Computed values

crystal & case & functional & remark & electronic energy of the second transition state relative to the separated reactants (Ge-Si breaks) [kJ/mol] \\
\hline
NH$_3$-mediated Ge–Si bond hydrolysis in Ge(SiH$_3$)$_2$(OH)–SiH$_3$ (SiGe cluster model) in water & 3 further explicit waters, etchant at 1 mol/L, associative path & ωB97M-V/SMD//B3LYP-D4 & this method missed its lab check; no saddle was found, so a constrained structure stands in for it & 58.5 \\